a free-standing (111) film of 5 cation layers cut from polar orthorhombic (Pca21) ZrO2, polar axis c, with 1 HF taken up on each face per 46 Å² cell | r2SCAN+rVV10 (remark: the same calculation in HSE06 missed its lab check; it may have no barrier to the lower form; sensitive to the arrangement of H; only metastable; the k-mesh can miss a band edge) | ionization energy from the bulk VBM at the positive polar surface: 7.08 eV | bulk-referenced ionization potential of the negatively polarized surface: 8.56 eV
a free-standing (-111) film of 5 cation layers cut from monoclinic (P21/c) HfO2, with 1 H2O taken up on each face per 44 Å² cell | r2SCAN+rVV10 (remark: not checked against measurements; sensitive to the arrangement of H; the k-mesh can miss a band edge) | mean IE of the two faces: 6.46 eV | mean electron affinity of the two faces: 1.81 eV | calculated energy band gap (counting any surface states): 4.7 eV
vacuum-separated Hf0.5Zr0.5O2 (110) slab containing 8 cation planes and constructed from the non-centrosymmetric orthorhombic structure (space group Pca2_1), polarization along the c axis, alternating Hf/Zr layers, coverage of 5 H2O per 37 Å² on each surface | r2SCAN+rVV10 (remark: the same calculation in HSE06 missed its lab check; some molecules are loosely bound and turn easily; sensitive to the arrangement of H; the k-mesh can miss a band edge) | bulk-referenced ionization potential (average of the two surfaces): 5.75 eV
t-Hf0.5Zr0.5O2 (101) slab in vacuum (P42/nmc, 6 cation layers), indexed on a 3.6 × 3.6 × 5.2 Å cell, Hf and Zr in alternate planes, bare, doped with 1 La for Hf and 1 interstitial H per 45 Å² cell, dopants in the second cation layer | r2SCAN+rVV10 (remark: not checked against measurements; the doped film is only metastable; the k-mesh can miss a band edge) | IE (dopant-side face): 7.09 eV | energy from the valence band maximum to the vacuum level at the far face: 7.08 eV | depth of the conduction band minimum below the vacuum level of the face near the dopants: 3.01 eV | far-side electron affinity: 3.01 eV | calculated energy band gap (counting any surface states): 4.1 eV
(11-20)-cut slab of B4 (wurtzite, P63mc) ZnO with 8 cationic layers and vacuum on both sides, zero adsorbate coverage | one-shot HSE06 on r2SCAN+rVV10 orbitals and geometries (remark: this method missed its lab check; the k-mesh can miss a band edge) | bulk-referenced ionization potential (average of the two surfaces): 7.33 eV
(11-20)-cut slab of B4 (wurtzite, P63mc) AlN with 10 cationic layers and vacuum on both sides, equilibrium in-plane lattice, per-area values based on the as-cut area, adsorbate-free | r2SCAN+rVV10 (remark: the same calculation in HSE06 missed its lab check; the k-mesh can miss a band edge) | bulk-referenced ionization potential (average of the two surfaces): 6.23 eV
freestanding (001)-oriented film of θ-phase Al2O3 (C2/m, 6 cation layers thick), indexed on a 11.8 × 2.9 × 5.6 Å cell, 2×1 cell, with 1 × (O replaced by 2 F) on each face per 34 Å² cell | one-shot HSE06 on r2SCAN+rVV10 orbitals and geometries (remark: not checked against measurements; the k-mesh can miss a band edge) | mean IE of the two faces: 8.16 eV | mean electron affinity of the two faces: 3.17 eV | calculated energy band gap (counting any surface states): 5.0 eV
(10-10)-cut slab of B4 (wurtzite, P63mc) GaN with 6 cationic layers and vacuum on both sides, 2×1 surface unit cell, area 33 Å², H2O adsorbed on both sides, 5 on each | one-shot HSE06 on r2SCAN+rVV10 orbitals and geometries (remark: not checked against measurements; some molecules are loosely bound and turn easily; sensitive to the arrangement of H; the k-mesh can miss a band edge) | mean IE of the two faces: 7.60 eV | mean electron affinity of the two faces: 4.14 eV | calculated energy band gap (counting any surface states): 3.5 eV
a free-standing (101) film of 2 cation layers cut from anatase (I41/amd) TiO2, bare | r2SCAN+rVV10 (remark: not checked against measurements; the k-mesh can miss a band edge) | mean IE of the two faces: 8.01 eV | mean electron affinity of the two faces: 4.74 eV | calculated energy band gap (counting any surface states): 3.3 eV